Calculated properties

DyZn₅Al₃ [I4/mmm] / DFT-r2SCAN / reflectance dip wavelength 540 nm / minimum reflectance of the dip 66 %